| Crystal | Space group | System | Theory | Remark | Result |
|---|---|---|---|---|---|
| gaseous FeCl(CO)4 | - | name: tetracarbonylchloroiron | PBE0-D3(BJ)//ωB97X-D3(BJ) | not checked against measurements; the double hybrid and the other functionals disagree | vertical first electron affinity 1.69 eV; adiabatic electron affinity EA_ad 2.48 eV; first VDE of the corresponding monoanion 3.36 eV |
| fluorine-doped silicate glass (SiOF) with 7 at% F (Si$_{36}$F$_8$O$_{68}$ supercell) | - | reaction Si-O + HF → Si-F + H-O of one molecule with one Si-O bond, single typical site: bond length 1.62 Å, Si under attack with 4 O neighbors, departing O with 2 Si neighbors and a bond angle of 142° | transition-state theory on r2SCAN+rVV10 | not checked against measurements; the glass is a bond-switching model; no tunnelling or back reaction | log10 prefactor (s⁻¹, incl. ZPE term, 25 °C) 12.6; lg k at 400 °C (rate constant k in s⁻¹, reactant molecule already beside the bond) 1.2; reaction rate per bond at 400 °C in equilibrium with a gas reservoir at 1 bar (log10 of the value in s⁻¹) -1.4; log10 prefactor (s⁻¹, incl. ZPE term, 400 °C) 11.8; lg k at 900 °C (rate constant k in s⁻¹, reactant molecule already beside the bond) 5.4; reaction rate per bond at 900 °C in equilibrium with a gas reservoir at 1 bar (log10 of the value in s⁻¹) 1.5 |
| hydroxylated (0001) face of hexagonal-phase La$_2$O$_3$ in a rearranged configuration with OH, after adsorbing 3.3 molecules of HCl per square nanometer | - | 1.20 nm^2 surface supercell | HSE06//r2SCAN+rVV10 | a rebuilt layer, which a real surface needn't reach | shift of the vacuum level from the unmodified surface, relative to the potential deep in the slab 2.28 eV |
| Ru(dmbd)(CO)3 adsorbed on Ru(0001) precovered with 0.6 dmbd per nm² | - | 1.59 nm² cell, dmbd: 2,3-dimethylbutadiene | rev-vdW-DF2 | a ligand is bound by another atom than usual | net adsorbate charge (Bader partitioning of the electron density) -1.14 e; change in surface work function after adsorption -0.10 eV; highest harmonic wavenumber of the adsorbate 3134 cm⁻¹ |
| Al(C$_2$H$_5$)* on Al/Rh-terminated RhAl(110) | - | - | r2SCAN+rVV10//rev-vdW-DF2 | the same calculation in rev-vdW-DF2 missed its lab check | formation energy referenced to solid Al and gas-phase CH$_4$ and H$_2$ -0.17 eV |
| the gas-phase ligand exchange CuI + Al(CH3)3 → Cu(CH3) + Al(CH3)2I | - | - | ωB97M-V//ωB97X-D3(BJ) | not checked against measurements | enthalpy of reaction at 298 K 29.6 kJ/mol; Gibbs free energy change for the reaction at 100 °C and 1 bar 27.6 kJ/mol; Gibbs free energy change for the reaction at 200 °C and 1 bar 26.9 kJ/mol; Gibbs free energy change for the reaction at 300 °C and 1 bar 26.2 kJ/mol; Gibbs free energy change for the reaction at 400 °C and 1 bar 25.6 kJ/mol |
| gas-phase dissociative ionization e⁻ + SnMeBr → SnMe + Br⁺ + 2 e⁻ | - | - | PBE0-D3(BJ)//ωB97X-D3(BJ) | not checked against measurements | 0 K thermochemical threshold energy 15.22 eV |
| gas-phase reaction [B(NHMe)3]2 → 2 B(NHMe)3 | - | - | PBE0-D3(BJ) | not checked against measurements; the dimer is a loose pair | ΔH$_{diss}$(298 K) 16.6 kJ/mol; molar reaction entropy Δ_rS_m at 298 K and 1 bar 168 J/(mol K) |
| missing O atom near the interface of amorphous Al$_2$O$_3$ with amorphous InGa$_3$Zn$_2$O$_8$ | - | at a depth of 2.4 Å in amorphous InGa$_3$Zn$_2$O$_8$ from interface 1, with 2 Ga and 2 Zn nearest neighbors | TASK | one site in one model; a metastable level in HSE06; the glass itself may hold the carrier; includes a wider rearrangement of the stack; not converged with the cell's size; a lower structure may be missing; the same calculation in HSE06 missed its lab check | (+2/+1) charge transition level above the VBM of amorphous InGa$_3$Zn$_2$O$_8$ 2.27 eV |
| YRhB$_4$ | Pbam, #55 | r2SCAN-relaxed structure, c < a < b | PBEsol | - | mean Fermi velocity v$_F$ 3.98 ×10⁵ m/s |
| bare Ge(100), with buckled dimers (p(2×2)) | - | reaction HfCl3* → HfCl2* + Cl* (further dissociation; following HfCl4 → HfCl3* + Cl*; the grafted Hf is bonded to two Ge of the surface), 1.28 nm² cell | transition-state theory on HSE06-D3(BJ)//r2SCAN+rVV10 | not checked against measurements | log10 of k in 1/s for the activated step at a temperature of 100 °C -10.4; log10 of k in 1/s for the activated step at a temperature of 200 °C -5.4; log10 of k in 1/s for the activated step at a temperature of 300 °C -2.2; log10 of k in 1/s for the activated step at a temperature of 400 °C 0.1 |
| a shorted capacitor of tetragonal (P4mm) PbTiO3 (001) between Pt(001) electrodes | - | 17 cation planes thick, ending in TiO2, at -1% biaxial strain, fcc Pt strained to fit the film, abrupt single-domain model, planes counted from the interface that the polarization points away from | r2SCAN+rVV10 | not checked against measurements | out-of-plane polar cation–anion displacement δ$_z$ in cation plane 1 0.35 Å; out-of-plane polar cation–anion displacement δ$_z$ in cation plane 2 0.54 Å; out-of-plane polar cation–anion displacement δ$_z$ in cation plane 3 0.40 Å; out-of-plane polar cation–anion displacement δ$_z$ in cation plane 4 0.55 Å; out-of-plane polar cation–anion displacement δ$_z$ in cation plane 5 0.40 Å; out-of-plane polar cation–anion displacement δ$_z$ in cation plane 6 0.55 Å |
| gas-phase dissociative ionization e⁻ + iBu → iPr + CH2⁺ + 2 e⁻ | - | parent molecule: isobutyl radical | ωB97M-V//ωB97X-D3(BJ) | not checked against measurements | 0 K thermochemical threshold energy 14.37 eV |
| a-InZnO (In:Zn = 1:1) | - | O atom (bonded to 2 In and 2 Zn; 3.37 Å from the defect) at interstitial H (charge -1; as H on metal; nearest metals In at 2.0 Å, In at 2.0 Å, Zn at 2.8 Å, In at 2.9 Å and In at 3.8 Å) | r²SCAN | such values missed their lab check; a learned potential made the glass; usually not the lowest form at this charge | ¹⁷O C_Q -2.79 MHz; η (EFG) 0.81 |
| alpha-quartz SiO2 | P3221 | N on O's site next to S on O's site, charge +1, C1 symmetry, local vibrational mode: the only one, in a phonon gap | r²SCAN | its lab check passed, but had no case like this | harmonic vibrational frequency 945 cm⁻¹; harmonic wavenumber after ¹⁴N → ¹⁵N isotopic substitution at the defect N atom 921 cm⁻¹ |
| an O vacancy near the interface of SiO2 on the polar faces of GaN | - | 2.5 Å into the amorphous SiO2 from interface 1, the Ga face, (0001), of GaN against SiO2, at a site bonded to 2 Si | r²SCAN | one site in one model; shallow levels aren't counted; a lower state of another sort isn't counted; the defect moves or rebonds away from this site; a charge may be bound only by the small cell | most stable defect charge state with the Fermi energy at the valence-band maximum of GaN 2 e; q(E$_F$ = E$_{CBM}$), GaN 0.00 e |